First-principles data

crystal & space group & method & remark & result \\
\hline
monoclinic CuSe2Cl & P21/c, monoclinic & r2SCAN + spin-orbit coupling & The undoped crystal's own electrons and holes change the coefficient by 10 μV/K or more up to 10¹⁸ per cm³ at 600 K and up to 10¹⁹ at 900 K, and the second set's often at heavier doping and lower temperature too. Those values, of which some even have their sign reversed, hang on the gap, and on giving electrons and holes the same relaxation time. r2SCAN usually makes a gap too narrow. HSE06 gives these bands a gap of 1.52 eV & n_i(600 K) 2.6e+17 per cm³; n_i(900 K) 5.5e+18 per cm³ \\
tetragonal Ba4SbPO & I4mm, tetragonal & HSE06 + spin-orbit coupling & - & n_i(600 K) 6.2e+14 per cm³; n_i(900 K) 4.4e+16 per cm³ \\
monoclinic In3AsS3 & Cm, monoclinic & HSE06 + spin-orbit coupling & - & n_i(900 K) 1.8e+16 per cm³ \\
trigonal Bi2Te3 & P-3m1, trigonal & HSE06 + spin-orbit coupling & - & n_i(300 K) 1.2e+18 per cm³; n_i(600 K) 1e+19 per cm³; n_i(900 K) 2.8e+19 per cm³ \\
monoclinic ScAgCa2Te4 & P2/m, monoclinic & HSE06 + spin-orbit coupling & - & n_i(600 K) 2.8e+16 per cm³; n_i(900 K) 7.1e+17 per cm³ \\
tetragonal PdCoP & P4/nmm, tetragonal & r2SCAN + spin-orbit coupling & The undoped crystal's own electrons and holes change the coefficient by 10 μV/K or more up to 10²¹ per cm³ at 300 K, up to 10²¹ at 600 K and up to 10²¹ at 900 K, and the second set's often at heavier doping and lower temperature too. Those values, of which some even have their sign reversed, hang on the overlap, and on giving electrons and holes the same relaxation time. r2SCAN can close a real gap. HSE06 gives these bands no gap & n_i(300 K) 9.9e+20 per cm³; n_i(600 K) 1.1e+21 per cm³; n_i(900 K) 1.4e+21 per cm³ \\
FeTiTe & F-43m & r2SCAN + spin-orbit coupling & The undoped crystal's own electrons and holes change the coefficient by 10 μV/K or more up to 10¹⁸ per cm³ at 900 K, and the second set's often at heavier doping and lower temperature too. Those values hang on the gap, and on giving electrons and holes the same relaxation time. r2SCAN usually makes a gap too narrow & n_i(900 K) 2.6e+17 per cm³ \\
hexagonal AuDyGe & P63mc, hexagonal & r2SCAN + spin-orbit coupling & The undoped crystal's own electrons and holes change the coefficient by 10 μV/K or more up to 10²⁰ per cm³ at 300 K, up to 10²⁰ at 600 K and up to 10²⁰ at 900 K, and the second set's often at heavier doping and lower temperature too. Those values, of which some even have their sign reversed, hang on the overlap, and on giving electrons and holes the same relaxation time. r2SCAN can close a real gap. In the DFT code and without spin-orbit coupling, HSE06 gives these bands no gap & n_i(300 K) 1.6e+20 per cm³; n_i(600 K) 2.2e+20 per cm³; n_i(900 K) 3.1e+20 per cm³ \\
BiAsSe3 & P21/m & r2SCAN + spin-orbit coupling & The undoped crystal's own electrons and holes change the coefficient by 10 μV/K or more up to 10¹⁸ per cm³ at 300 K, up to 10¹⁹ at 600 K and up to 10²⁰ at 900 K, and the second set's often at heavier doping and lower temperature too. Those values hang on the gap, and on giving electrons and holes the same relaxation time. r2SCAN usually makes a gap too narrow. HSE06 gives these bands a gap of 0.30 eV & n_i(300 K) 4.3e+17 per cm³; n_i(600 K) 7.9e+18 per cm³; n_i(900 K) 3.2e+19 per cm³ \\
MoNiP2 & P63/mmc & HSE06 + spin-orbit coupling & - & n_i(300 K) 1.5e+21 per cm³; n_i(600 K) 1.6e+21 per cm³; n_i(900 K) 1.7e+21 per cm³ \\
cubic Cu3La3Sb4 & I-43d, cubic & HSE06 + spin-orbit coupling & - & n_i(300 K) 7.1e+15 per cm³; n_i(600 K) 1e+18 per cm³; n_i(900 K) 7.2e+18 per cm³ \\
trigonal SiAs4Te7 & P-3m1, trigonal & r2SCAN + spin-orbit coupling & The undoped crystal's own electrons and holes change the coefficient by 10 μV/K or more up to 10¹⁹ per cm³ at 300 K, up to 10²⁰ at 600 K and up to 10²⁰ at 900 K, and the second set's often at heavier doping and lower temperature too. Those values, of which some even have their sign reversed, hang on the gap, and on giving electrons and holes the same relaxation time. r2SCAN usually makes a gap too narrow. HSE06 gives these bands a gap of 0.17 eV & n_i(300 K) 5e+18 per cm³; n_i(600 K) 3.9e+19 per cm³; n_i(900 K) 1.1e+20 per cm³ \\
Ba2HfTe2S2 & I4/mmm & HSE06 + spin-orbit coupling & - & n_i(300 K) 2.2e+14 per cm³; n_i(600 K) 1.4e+17 per cm³; n_i(900 K) 1.7e+18 per cm³ \\
As2Te5 & C2/m & HSE06 + spin-orbit coupling & - & n_i(300 K) 1.8e+19 per cm³; n_i(600 K) 3.4e+19 per cm³; n_i(900 K) 6.5e+19 per cm³ \\
trigonal PdBiSbO6 & P-31c, trigonal & r2SCAN + spin-orbit coupling & The undoped crystal's own electrons and holes change the coefficient by 10 μV/K or more up to 10¹⁸ per cm³ at 900 K, and the second set's often at heavier doping and lower temperature too. Those values hang on the gap, and on giving electrons and holes the same relaxation time. r2SCAN usually makes a gap too narrow. HSE06 gives these bands a gap of 2.10 eV & n_i(900 K) 1.6e+17 per cm³ \\
hexagonal AgSrAs & P63/mmc, hexagonal & r2SCAN + spin-orbit coupling & The undoped crystal's own electrons and holes change the coefficient by 10 μV/K or more up to 10¹⁸ per cm³ at 300 K, up to 10¹⁹ at 600 K and up to 10¹⁹ at 900 K, and the second set's often at heavier doping and lower temperature too. Those values, of which some even have their sign reversed, hang on the gap, and on giving electrons and holes the same relaxation time. r2SCAN usually makes a gap too narrow. HSE06 gives these bands a gap of 0.32 eV & n_i(300 K) 1.5e+17 per cm³; n_i(600 K) 1.2e+18 per cm³; n_i(900 K) 4.4e+18 per cm³ \\
rhombohedral BeK4As2 & R-3m, rhombohedral & r2SCAN + spin-orbit coupling & The undoped crystal's own electrons and holes change the coefficient by 10 μV/K or more up to 10¹⁸ per cm³ at 900 K, and the second set's often at heavier doping and lower temperature too. Those values hang on the gap, and on giving electrons and holes the same relaxation time. r2SCAN usually makes a gap too narrow. HSE06 gives these bands a gap of 1.55 eV; The holes are so heavy that they may hop rather than move in bands, which the calculation assumes & n_i(900 K) 4.6e+16 per cm³ \\
cubic Rh3PrC & Pm-3m, cubic & r2SCAN + spin-orbit coupling & The undoped crystal's own electrons and holes change the coefficient by 10 μV/K or more up to 10²¹ per cm³ at 300 K, up to 10²¹ at 600 K and up to 10²¹ at 900 K, and the second set's often at heavier doping and lower temperature too. Those values, of which some even have their sign reversed, hang on the overlap, and on giving electrons and holes the same relaxation time. r2SCAN can close a real gap. In the DFT code and without spin-orbit coupling, HSE06 gives these bands no gap & n_i(300 K) 1.4e+21 per cm³; n_i(600 K) 1.4e+21 per cm³; n_i(900 K) 1.5e+21 per cm³ \\
rocksalt PbSe & - & HSE06 + spin-orbit coupling & - & n_i(300 K) 9.6e+16 per cm³; n_i(600 K) 1.5e+18 per cm³; n_i(900 K) 6.2e+18 per cm³ \\
monoclinic LaP7 & P21/c, monoclinic & HSE06 + spin-orbit coupling & - & n_i(900 K) 4.6e+16 per cm³ \\
AgCuCdSiSe4 & I-4 & HSE06 + spin-orbit coupling & - & n_i(900 K) 8.4e+15 per cm³ \\
tetragonal TaSiAs & P4/nmm, tetragonal & HSE06 + spin-orbit coupling & - & n_i(300 K) 6.1e+20 per cm³; n_i(600 K) 7.3e+20 per cm³; n_i(900 K) 9.1e+20 per cm³ \\
hexagonal Mo3TlTe3 & P63/m, hexagonal & HSE06 + spin-orbit coupling & - & n_i(300 K) 4.8e+19 per cm³; n_i(600 K) 6.8e+19 per cm³; n_i(900 K) 1e+20 per cm³ \\
β-Bi2Rh & - & HSE06 + spin-orbit coupling & - & n_i(300 K) 2.5e+20 per cm³; n_i(600 K) 3.2e+20 per cm³; n_i(900 K) 4.3e+20 per cm³ \\